Computed values

[r²SCAN] ScFr3F6 [#87]: cell volume per atom = 23.2 A^3/atom
[r²SCAN] Ti3Zr3Ge2P [#189] (remark: doubtful): electron-phonon resistivity at 300 K = 41.7 μΩ-cm
[N12] GaAl3P2Bi2 [#160] (remark: without LO-TO splitting): maximum zone-center phonon frequency (no LO-TO splitting) = 430 cm⁻¹
[r²SCAN] TlYSSe [#187], uniaxially strained by -2.4% along [0001]: mean transverse normal strain = 0.661 %
[r2SCAN+D3(BJ)-ATM] CuHg2GaTe2S2 [P1]: theoretical band-gap energy = 0.19 eV
[LDA] Mo2NbSi6 [#21]: E_f = -0.58 eV per atom
[r²SCAN] InTlRb2O4 [#10], under biaxial strain of +1% in the (010) plane: theoretical band-gap energy = 1.66 eV
[r²SCAN] VNbB2 [#26]: total EPC strength λ = 0.189, electronic mean free path ℓ at 300 K = 13.66 nm